- addition reaction WOF4 + HBr → W(OH)BrF4 in the gas phase: ωB97X-D3(BJ) Hirshfeld charge of W in the first reactant 1.01 e, reacting H-Br bond distance in reactant 2 1.42 Å, Mayer bond order (MBO) of the reactive H–Br bond in the second reactant 0.99